Calculated properties

With r2SCAN with HSE06 band edges, we obtain for Hf4CuSi4 on GaP(001) (remark: this method failed its lab check) an E_c − E_F at the interface of 0.98 eV and an E_F − E_v at the interface of 1.25 eV.
Calculations on the ZnSTe (Te content 93.75%)/ZnCdSe (Zn content 6.25%) heterojunction on ZnS0.0625Te0.9375(001) with HSE06 + SOC yield an electron barrier from ZnS0.0625Te0.9375 into Zn0.0625Cd0.9375Se of -1.286 eV, a hole barrier from ZnS0.0625Te0.9375 into Zn0.0625Cd0.9375Se of 0.750 eV, a calculated bandgap of ZnS0.0625Te0.9375 of 1.942 eV and a calculated bandgap of Zn0.0625Cd0.9375Se of 1.406 eV.